Within VASP (PBEsol), GeO2, doped with 10^20 cm⁻³ Al, grown at 700 °C with anion share 1 and 10^−4 bar of hydrogen (remark: hydrogen from H2 or its compound with the anion, whichever gives it the lower chemical potential) is found to have an E_F (T = 300 K) of -0.00573 eV, a log₁₀(compensating charge density/cm⁻³) of 13.67 and a chemical-potential supersaturation of -0.244 eV. a crystal of ZnO with lithium doping of 10^20.7 per cm³, thermally annealed at 400 °C following 400 °C growth at anion share 0.9 under hydrogen at 10^0 bar was studied in our DFT code (r2SCAN) (remark: hydrogen from H2 or its compound with the anion, whichever gives it the lower chemical potential), where its E_F (T = 300 K) equals 0.0573 eV, its log10 of the solubility limit in cm⁻³ equals 19.22 and its chemical-potential supersaturation equals 0.201 eV.